| Crystal | Symmetry | Case | Functional | Distance from the K atom to its nearest neighbour, O (charge +3) [Å] | Displacement of the K atom from the lattice site (charge +3) [Å] | Distance from the K atom to its nearest neighbour, O (charge +2) [Å] | Displacement of the K atom from the lattice site (charge +2) [Å] | Distance from the K atom to its nearest neighbour, O (charge +1) [Å] | Displacement of the K atom from the lattice site (charge +1) [Å] |
|---|---|---|---|---|---|---|---|---|---|
| HfSiO4 | I4_1/amd | K-for-Si substitution (K_Si) | HSE06 | 2.33 | 1.28 | 2.26 | 1.45 | 2.25 | 1.45 |